1. wurtzite GaN in P63mc, interstitial Ta, in its lowest form at each charge: DFT-HSE06 (remark: the same atoms are lower as another defect; not checked against measurements) change in formation energy at a hydrostatic volume change of -1.5% (charge +2, Fermi level at the valence band top) 426 meV, change in formation energy at a hydrostatic volume change of +1.5% (charge +2, Fermi level at the valence band top) -419 meV, change in formation energy at +2% biaxial strain in the (001) plane (charge +2, Fermi level at the valence band top) -632 meV, change in formation energy at -1% strain under uniaxial stress along [100] in the most favourable orientation (charge +2, Fermi level at the valence band top) 212 meV, change in formation energy at +1% strain under uniaxial stress along [100] in the most favourable orientation (charge +2, Fermi level at the valence band top) -94 meV